Computed values

At the PBEsol level, the band of the symmetric N-H stretch of weakly hydrogen-bonded NH2 bonded to Si (4 modes per cell) at the reacting site before the step N-H* + HfCl4 → N-HfCl3* + HCl on β-Si3N4(0001) with 6.0 NH2 and 6.0 NH per nm² (1.5 nm² cell) shows a bond length averaged over the stretching bonds of 1.023 Å.
At the r²SCAN+rVV10 level, the band of the Si-Cl stretch of Cl bonded to Si (one mode per cell) at the reacting site before the step HfCl3* → HfCl2* + Cl* (earlier: HfCl4 dissociates at its bond to Cl) on bare Si(100), with buckled dimers (p(2×2)) (1.2 nm² cell) shows a bond length averaged over the stretching bonds of 2.074 Å and a longitudinal Cartesian force constant between the bonded atoms of 13.7 eV/Å².
According to PBEsol, the band of the Si-O stretch of O bonded to Hf and Si (the higher in wavenumber of 2 such; one mode per cell) at the reacting site before the step O-H* + (O)2Hf(C5H5)(NMe2)* → (O)3Hf(C5H5)* + HNMe2 (earlier: HfCp(NMe2)3 binds at O-H and loses NMe2 as HNMe2, then the grafted group loses NMe2 as HNMe2 to another O-H) on a-SiO2 surface at a coverage of 4.1 OH/nm² (lateral cell size 1.5 nm²) (remark: one small patch, and a learned potential made the glass) has a bond length averaged over the stretching bonds of 1.619 Å.
According to PBEsol, the band of the Ir-H stretch of IrH bonded to 9 Ir and Si (one mode per cell) at the reacting site after the step SiH2Cl* → SiH2* + Cl* (earlier: SiH2Cl2 dissociates at its bond to Cl) on Ir(111) (clean) (lateral cell size 1.0 nm²) (remark: one H had left the Si atom beforehand, which the equation doesn't show; the product may have lower forms) has a bond length averaged over the stretching bonds of 1.610 Å.
At the r²SCAN+rVV10 level, the band of the S-O stretch of O bonded to S (one mode per cell) at the reacting site after the step OH* + MeSO3H → O3SMe* + H2O on hydroxylated monoclinic HfO2(-111) with terminal and bridging OH densities of 2.3 and 2.3 nm⁻² respectively (lateral cell size 1.3 nm²) (remark: the product may have lower forms) shows a bond length averaged over the stretching bonds of 1.444 Å and a longitudinal Cartesian force constant between the bonded atoms of 52.6 eV/Å².
At the PBEsol level, the band of the symmetric Mo-N stretch of NH2 bonded to two Mo (one mode per cell) at the reacting site before the step NH2* → NH* + H* (earlier: NH2 is adsorbed alone) on Mo(110) (clean) (lateral cell size 1.1 nm²) shows a bond length averaged over the stretching bonds of 2.156 Å.
According to PBEsol, the band of the C-H stretch of CH bonded to two C and Co (2 modes per cell) at the reacting site after the step aniline → NHPh* + H* (aniline dissociates at a bond to H) on Co(0001) (clean) (lateral cell size 0.8 nm²) (remark: the product may have lower forms) has a bond length averaged over the stretching bonds of 1.096 Å.
At the r²SCAN+rVV10 level, the band of the Hf-O stretch of OH bonded to Hf and La (one mode per cell) at the reacting site after the step O-HfCl3* + H2O → O-HfCl2(OH)* + HCl (earlier: HfCl4 binds at O-H and loses Cl as HCl) on hydroxylated h-La2O3(0001) (10.0 OH nm⁻²) (lateral cell size 1.2 nm²) (remark: one of several forms of this termination; the product may have lower forms) shows a bond length averaged over the stretching bonds of 2.055 Å and a longitudinal Cartesian force constant between the bonded atoms of 10.9 eV/Å².
According to rev-vdW-DF2, the band of the Zn-C stretch of CH2 bonded to C and Zn (one mode per cell) at the reacting site before the step ZnEt* → Zn* + Et* (earlier: ZnEt2 dissociates at its bond to Et) on Ru(0001) (clean) (lateral cell size 1.0 nm²) has a bond length averaged over the stretching bonds of 1.975 Å.
At the r²SCAN+rVV10 level, the band of the symmetric Cu-O stretch of O bonded to three Cu (one mode per cell) at the reacting site after the step MoO2Cl2 → MoOCl2* + O* on bare Cu(111) (0.9 nm² cell) (remark: the product may have lower forms) shows a bond length averaged over the stretching bonds of 1.870 Å and a longitudinal Cartesian force constant between the bonded atoms of 9.3 eV/Å².
At the rev-vdW-DF2 level, the band of the Mo-P stretch of P bonded to three In and Mo (mixed with the motion of the slab's own bonds; one mode per cell) at the reacting site after the step MoO2Cl2 → MoO2Cl* + Cl* on bare InP(110) (lateral cell size 1.5 nm²) (remark: the product may have lower forms) shows a bond length averaged over the stretching bonds of 2.354 Å.
According to PBEsol, the band of the antisymmetric Hf-N stretch of N bonded to two C and Hf (mixed with the rock of CH3 bonded to N; symmetric N-C stretch of CH3 bonded to N; 2 modes per cell) at the reacting site after the step Si-H* + Hf(NMe2)4 → Si-Hf(NMe2)3* + HNMe2 on 4H-SiC(0001):H (1 H per top Si) (lateral cell size 1.0 nm²) (remark: the product may have lower forms) has a bond length averaged over the stretching bonds of 2.016 Å.